First-principles data

reaction HfH(cyclo[CCHCHCHCH])(NH)Cl* → Hf(cyclo[CCHCHCHCH])(NH)Cl* + H* on HfN(100)
functional: non-spin-polarized r2SCAN+rVV10//rev-vdW-DF2 in VASP
remark: the same calculation in rev-vdW-DF2 missed its lab check; these minima needn't be the lowest
forward barrier height from the neighbouring reactant-side minimum to the transition state: 0.636 eV
barrier of the reverse reaction from the nearest minimum on the product side of the transition state: 0.042 eV

reaction Al(CH3)* → Al* + CH3* on D023-ZrAl3(110)
functional: non-spin-polarized r2SCAN+rVV10//rev-vdW-DF2 in VASP
remark: the same calculation in rev-vdW-DF2 missed its lab check; these minima needn't be the lowest
forward barrier height from the neighbouring reactant-side minimum to the transition state: 0.891 eV
barrier of the reverse reaction from the nearest minimum on the product side of the transition state: 0.328 eV